DFT results

Ti diffusion along the Σ5 (001) twist grain boundary in fcc Al | DFT (PBEsol) (remark: the same calculation in r2SCAN missed its lab check) | migration barrier of the pair of substitutional Ti and a vacancy on Al sites (along [-130]): 1.20 eV | migration barrier of the Ti interstitial or interstitialcy (along [310]): 0.95 eV | migration barrier of the Ti interstitial or interstitialcy (along [-130]): 0.97 eV